First-principles data

Mo3Al5 (P4/mmm) / LAK / DOS near E_F (about ±0.2 eV): 0.570 states/eV per atom
Ru5Pt (P-6m2), (0001)-plane biaxial strain: +1.5%, cell clamped out of plane / r2SCAN / DOS near E_F (about ±0.2 eV): 0.936 states/eV per atom / strain energy: 14.05 meV/atom / direction-averaged in-plane stress σ_ip (positive for tension): 10.52 GPa
Cu2Fe2AsSb (P4mm) / PBEsol / DOS near E_F (about ±0.2 eV): 0.484 states/eV per atom / spin polarization near E_F: -1.25 % / maximum spin magnetic moment on a single atom: 2.300 μB
Ga2TeSe (Cm), applied [100]–[010] shear of +3% / PBE+D3(BJ) / DOS near E_F (about ±0.2 eV): 0.017 states/eV per atom / strain energy: 1.901 meV/atom / shear stress τ: 0.762 GPa
Ag3Zn3Ge2 (Pmm2) / r2SCAN+D3(BJ)-ATM / DOS near E_F (about ±0.2 eV): 0.298 states/eV per atom
AgAsO2 (P4mm) / LDA (remark: doubtful) / DOS near E_F (about ±0.2 eV): 0.132 states/eV per atom
hexagonal erbium disilicide, (0001) biaxial strain, ε = -3% / PBEsol (remark: doubtful) / DOS near E_F (about ±0.2 eV): 2.159 states/eV per atom / mean magnitude of the group velocity on the Fermi surface: 0.996 10⁵ m/s / strain energy: -7.397 meV/atom
Ta2Si (ditantalum silicide) (I4/mcm), (001) biaxial strain, ε = +0.5% / PBE / DOS near E_F (about ±0.2 eV): 0.557 states/eV per atom
CoNiSi4 (P4/mmm), -2% biaxial strain in the (001) plane / PBEsol / DOS near E_F (about ±0.2 eV): 0.172 states/eV per atom / strain energy: 8.187 meV/atom / direction-averaged in-plane stress σ_ip (positive for tension): -5.036 GPa
LiPd (Pm-3m), at the lattice parameters of MgPd / LDA / DOS near E_F (about ±0.2 eV): 0.290 states/eV per atom / mean magnitude of the group velocity on the Fermi surface: 8.335 10⁵ m/s / G_VRH: 14.84 GPa / VRH-averaged elastic modulus E: 37.58 GPa / C11: 32.75 GPa / C12: 23.76 GPa
HfZr4C2N3 (R3m), at 8 gigapascals / LDA / DOS near E_F (about ±0.2 eV): 0.237 states/eV per atom
TaZrCN (R3m) / PBEsol / DOS near E_F (about ±0.2 eV): 0.295 states/eV per atom / mean magnitude of the group velocity on the Fermi surface: 7.637 10⁵ m/s
Ge4Si3C (Cm), (001)-plane biaxial strain: -3.6%, cell clamped out of plane / GFN1-xTB (tight binding) / DOS near E_F (about ±0.2 eV): 0.186 states/eV per atom / strain energy: 32.52 meV/atom / direction-averaged in-plane stress σ_ip (positive for tension): -7.463 GPa
CoPd2Ni (Cm) / PBEsol / DOS near E_F (about ±0.2 eV): 1.229 states/eV per atom / mean magnitude of the group velocity on the Fermi surface: 2.527 10⁵ m/s / spin polarization near E_F: -76.12 % / maximum spin magnetic moment on a single atom: 1.986 μB
Ba2FeVO6 (Pmm2), -4.5% biaxial strain in the (100) plane, other dimensions held / PBE / DOS near E_F (about ±0.2 eV): 0.245 states/eV per atom / spin polarization near E_F: -31.33 % / maximum spin magnetic moment on a single atom: 2.850 μB
1T-platinum diselenide (P-3m1), +1% [0001] uniaxial strain / PBE+D3(BJ) / DOS near E_F (about ±0.2 eV): 0.239 states/eV per atom / mean magnitude of the group velocity on the Fermi surface: 4.629 10⁵ m/s / strain energy: 0.227 meV/atom / longitudinal stress in uniaxial tension (+) or compression (−): 0.444 GPa
Pt (platinum) / PBEsol / DOS near E_F (about ±0.2 eV): 1.890 states/eV per atom / mean magnitude of the group velocity on the Fermi surface: 4.143 10⁵ m/s / G_VRH: 72.99 GPa / VRH-averaged elastic modulus E: 202.2 GPa / C11: 368.1 GPa / C12: 256.6 GPa; vs experiment: shear modulus 63 GPa, Young's modulus 172 GPa (in tension), C11 347 GPa (fcc), C12 251 GPa (cubic, single crystal, 298 K)
ScTaC2 (R-3m) / PBE / DOS near E_F (about ±0.2 eV): 0.145 states/eV per atom
ZnGeNAs (P3m1), at 5 gigapascals / PBE+D3 / DOS near E_F (about ±0.2 eV): 0.491 states/eV per atom
Cu2HgSnO4 (I-42m) / r2SCAN / DOS near E_F (about ±0.2 eV): 0.538 states/eV per atom / spin polarization near E_F: -62.74 % / maximum spin magnetic moment on a single atom: 0.146 μB
IrCu2Al3 (Fmm2), at the lattice parameters of CoCu2Al3 / PBEsol / DOS near E_F (about ±0.2 eV): 0.346 states/eV per atom
Ti2WSi2Ge4 (C2), +2.4% [010] uniaxial strain / MS2 / DOS near E_F (about ±0.2 eV): 0.302 states/eV per atom
AgCu2In (F-43m) / PBEsol / DOS near E_F (about ±0.2 eV): 0.268 states/eV per atom / mean magnitude of the group velocity on the Fermi surface: 12.81 10⁵ m/s
La2AuZn (P4/mmm) / PBEsol / DOS near E_F (about ±0.2 eV): 0.911 states/eV per atom / mean magnitude of the group velocity on the Fermi surface: 3.504 10⁵ m/s